[B3LYP-D4/C-PCM] second transition state in the aqueous cleavage of the Si-C bond of SiF3-CH(SiH3)2 (a cluster model of SiC or SiCO) by water, 3 further explicit waters, in pure water, associative path; at this point: Si-C breaks and H transfer: internuclear distance of the scissile Si–C bond to the leaving group = 2.397 angstrom, imaginary frequency magnitude = 1016 cm-1
[r2SCAN-D4//rev-vdW-DF2] solid Zn4(C4H10NO)3(OMe)(Me)4 (C4H10NO has SMILES CCN([O-])CC), molecular crystal, space group R3, 1 formula unit per primitive cell (remark: the same calculation in rev-vdW-DF2 missed its lab check on differences between like compounds; melting and decomposition are ignored; this method overstates metal-organics' vapor pressures, on average over tenfold): log₁₀(P_sat/Pa) at 25 °C = -3.9, log₁₀(P_sat/Pa) at 150 °C = 2.5, log₁₀(P_sat/Pa) at 200 °C = 4.1, log₁₀(P_sat/Pa) at 250 °C = 5.4, sublimation temperature T_sub at a vapour pressure of 1 mmHg = 412 K
[optB86b-vdW on r2SCAN geometries] Cu [Fm-3m], Si in solid solution (remark: the same calculation in r2SCAN missed its lab check on differences between solutes): equilibrium activation enthalpy of vacancy-assisted diffusion, with its most stable site as the zero of energy = 1.64 eV
[rev-vdW-DF2] Ti(CH2)Cl3 on the Si-terminated C49-TiSi2(021) surface (a < c < b): intra-adsorbate C–H bond length = 1.11 angstrom, d_max(Ti-Cl) within the adsorbate = 2.42 angstrom
[PBEsol on HSE06 geometries] GaInO4Zn [P2/m], Zn_Ga-Zn_Ga, Ga and Zn ordered in rows, charge 0, spin 1, about C2h symmetry, nucleus: O with 1 Ga at 1.88 Å and 3 Zn at 1.95 to 2.20 Å, 2.8 Å from the atom with the most spin, mean of 4 alike (remark: a mean over unlike nuclei or directions; not a gapped ground state in this method): isotropic ¹⁷O HFCC = 0.05 MHz, anisotropic ¹⁷O hyperfine coupling constant b (A∥ = a + 2b) = -0.30 MHz, C_Q(¹⁷O) = 3.12 MHz, spin-up minus spin-down electron count in the atom's Voronoi cell = 0.043 electrons
[HSE06 on r2SCAN geometries] amorphous indium gallium zinc oxide with an atomic ratio of In:Ga:Zn = 1:1:2, Zn atom (neighbours O at 1.90, 1.94, 1.94 and 2.02 Å; nearest metal Zn at 3.07 Å; 2.49 Å from the defect) at interstitial H (charge +1; as a hydroxyl; nearest metals Zn at 2.5 Å, Zn at 2.6 Å, Zn at 2.6 Å, Zn at 2.9 Å and Zn at 3.0 Å) (remark: such values missed their lab check; a learned potential made the glass; includes a lasting rearrangement of the glass): zinc-67 quadrupolar coupling C_Q = 17.4 MHz, electric-field-gradient (EFG) asymmetry η = 0.16
[DD-r2SCAN] 4H-SiC [P63mc], interstitial B, net spin 0 μB at charge +1 and 1 μB at charge 0, in a metastable form at charge +1 (remark: one charge is never the lowest (negative U); such values missed their lab check): spectral width of the emission at T = 0 K (e⁻ capture, initial q = +1) = 0.37 eV, PL band width W(0 K) for hole capture by the 0 state = 0.46 eV
[r2SCAN] amorphous indium gallium zinc oxide with an atomic ratio of In:Ga:Zn = 3:1:2, O atom (bonded to 2 In and 2 Zn at 1.99 to 2.15 Å), sample 1, generated by quenching, no defect introduced (remark: such values missed their lab check; a learned potential made the glass): nuclear quadrupole coupling constant C_Q of ¹⁷O = 1.71 MHz, electric-field-gradient (EFG) asymmetry η = 0.67
[scalar-relativistic r2SCAN] two-atom system of uncharged Se and Hg in free space, lowest-lying state found, classical elastic scattering, repulsive part of the interaction, Se initially at rest, vs. Hg lab kinetic energy (remark: not checked against measurements): S_n at 354 eV = 708 eV Å², S_n at 1062 eV = 1400 eV Å², S_n at 3540 eV = 2670 eV Å², S_n at 10620 eV = 4410 eV Å²
[harmonic transition-state theory on RPBE//rev-vdW-DF2] the reaction CH3NCCH2* → CH3N* + CH2C* on Al/Ni-terminated NiAl(110): log10(k_1/s⁻¹), forward step, T = 200 °C = 0.5, log10(k_1/s⁻¹), forward step, T = 300 °C = 2.7, log10(k_1/s⁻¹), forward step, T = 400 °C = 4.3, log10 of the reverse reaction rate per site in s⁻¹ at unit coverages and 300 °C = 1.3, log10 γ at 300 °C, γ = reaction probability per gas-surface collision = -10.6
[ωB97X-D3(BJ)] gaseous Y(tBu)Cl2⁻, doublet, anion of: (tert-butyl)dichloroyttrium: vibrational zero-point energy = 3.280 eV
[HSE06] rutile GeO2 [P42/mnm], V_O, charge +1, spin 1/2, about C2v symmetry, nucleus: Ge with 5 O at 1.78 to 1.85 Å, 3.7 Å from the atom with the most spin (remark: this charge is never the stable one): nuclear quadrupole coupling constant C_Q of ⁷³Ge = -25.1 MHz, EFG asymmetry (V_xx − V_yy)/V_zz = 0.69, spin-up minus spin-down electron count in the atom's Voronoi cell = 0.060 electrons, net s-electron spin within the atom's projector augmented-wave sphere = 0.004 electrons, PAW-sphere p spin population of the atom = 0.006 electrons, d-orbital spin population in the atom's PAW sphere = 0.004 electrons
[r2SCAN-D4/SMD//B3LYP-D4] oxidation of the Ge–Si bond in Ge(SiH3)(OH)2-SiH3 (a cluster model of SiGe) by aqueous H2O2 in the presence of NH3, stepwise oxidation by 1 molar preassociated etchant with 3 added explicit waters (remark: this method missed its lab check; the change with temperature is unreliable; ωB97M-V's barriers for Ge and SiGe are far above those from measured etch rates): log10 k (Eyring, per bond, k in s⁻¹, 80 °C, 1 M preassociated etchant) = 5.5
[HSE06-D3(BJ)//r2SCAN+rVV10] amorphous Si3N4 with 4.3 NH2 and 4.3 NH per nm², reaction Ru(PhEt)(Et-chd) → Ru(PhEt)* + Et-chd (Ru(PhEt)(Et-chd) = (1-ethyl-1,4-cyclohexadiene)(ethylbenzene)ruthenium) at a full inhibitor layer of butanal (bound by butanal → C4H8O*; 0.9 per nm²), 1.16 nm² cell (remark: not checked against measurements; from a constrained structure, not a true saddle; its edge-sharing tetrahedra may be unusually reactive; one patch of a glass that a learned potential made; the slab has a lower form): apparent barrier (transition state vs. separated reactants) = 0.68 eV, E_a from the adsorbed state = 1.85 eV, shift of the transition-state energy by the inhibitor, inhibited less uninhibited surface, each at its best site = -0.14 eV
[r2SCAN] amorphous indium gallium zinc oxide with an atomic ratio of In:Ga:Zn = 3:1:1, In atom (bonded to 5 O; 2.50 Å from the defect) at an O vacancy holding one H (charge -1; as H on metal; the missing O was bonded to 3 In and 1 Ga; nearest metals Ga at 1.4 Å, In at 2.0 Å, In at 2.5 Å, In at 3.6 Å and Ga at 3.9 Å) (remark: such values missed their lab check, which had only other elements; a learned potential made the glass; metals trap two of the electrons, and in HSE06 such forms are almost never as stable as charge +1): ¹¹⁵In C_Q = -212 MHz, electric-field-gradient (EFG) asymmetry η = 0.24
[ωB97X-D3(BJ)] gaseous Ru(allyl)I(CO)3⁺, doublet, cation of: (allyl)tricarbonyliodoruthenium: shortest Ru–C bond length (central atom to ligand) = 1.965 angstrom, longest center-to-ligand Ru–C distance = 2.273 angstrom, Ru–I interatomic distance = 2.562 angstrom, smallest carbon–ruthenium–carbon angle = 90 degrees, widest C–Ru–C angle = 173 degrees, smallest angle subtended at ruthenium by its carbon and iodine neighbours = 86 degrees
[r2SCAN] single GeS sheet adopting the SnS crystal structure, armchair lattice constant changed by -2%, zigzag unchanged, internal coordinates relaxed from a polar input structure (remark: not checked against measurements): armchair lattice constant = 4.596 angstrom, lattice period along the zigzag axis = 3.535 angstrom, thickness between the outermost atomic planes = 2.61 angstrom, polar shift of the metal sublattice along the armchair direction = 0.691 angstrom, 2D in-plane polarisation = 550 pC/m, Z_eff per metal atom over its polar displacement = 4.0 e
[scalar-relativistic PBE0] two-atom system of uncharged V and Hf in free space, lowest electronic state found, unrestricted calculation (remark: unlike r2SCAN's): twice the total spin projection (2S_z) at 1.5 Å = 3
[r2SCAN+rVV10] hydroxylated α-Al2O3(0001), with 5.1 terminal OH and 5.1 bridging OH per nm², etch step *Al + *OH + HF(g) → *Al-F + H2O(g) (HF turning OH into H2O), 1.37 nm² cell: product-state length of the new Al-F bond = 1.65 angstrom
[r2SCAN+rVV10] (001) facet of monoclinic HfO2 hydroxylated to 7.6 bridging OH sites per nm², band of the rock of CH3 bonded to Si (mixed with the antisymmetric Si-C stretch of CH3 bonded to Si; the 3rd highest in wavenumber of 3 such; 2 modes per cell) at the reacting site after the step O-H* + SiMe3(NMe2) → O-SiMe3* + HNMe2, A_cell = 1.1 nm² (remark: such values missed their lab check in r2SCAN+rVV10; the product may have lower forms): intensity-weighted band center in the harmonic approximation = 674 cm-1, ω_harm (D in place of H) = 519 cm-1
[HSE06-D3(BJ)//r2SCAN+rVV10 with a ωB97M-V cluster correction] otherwise hydrogen-terminated Si(001) 2x1 surface with rebonded SB-type steps, reaction GeH3* + H* → GeH2* + H2(g) (elimination from an adsorbed fragment; the group's H leaves with the other site's H, and its Ge atom bonds to that site) at two neighbouring rebonded atoms at a step's foot (Si-GeH3 and Si-H), lateral cell area of 4.73 nm² (remark: not checked against measurements): overall reaction energy, products separated = 1.22 eV, ΔE(ads. products), pre-desorption reaction energy = 1.14 eV, desorption energy E_des (gaseous product) = 0.07 eV
[r2SCAN] Ti segregated to the coincidence interface between Cu(001) and TiN(001), most compressed Cu site substituted (one solute per 0.83 nm²), 13:9 commensurate cells, misorientation 33.7°, TiN strains 1.5% and 1.5% (remark: not checked against measurements; an idealized interface, with no sites tried inside the TiN): E_seg vs. substitutional solute in bulk Cu (E_seg < 0: segregation favored) = -0.24 eV
[rev-vdW-DF2] F2 adsorbed on bare Ru(0001), coverage 0.99 per nm², reacted: split into 2 × F (on Ru), 1 F-F bond opened: shortest F-Ru bond length between adsorbate and surface = 2.21 angstrom
[CCSD(T) with measured sublimation enthalpies] reaction Mo(C6H6)2(g) + 3 NH3(g) → Mo(s) + 9/2 C2H4(g) + 3 HCN(g): enthalpy change of the reaction at 298 K = 4.47 eV